According to r²SCAN, Ag2Au8Si [No. 44] has a field gradient Vzz (Ag) of -3.14 ×10²¹ V/m², a field gradient's asymmetry (Ag) of 0.45, a field gradient Vzz (Si) of 3.64 ×10²¹ V/m² and a field gradient's asymmetry (Si) of 0.29.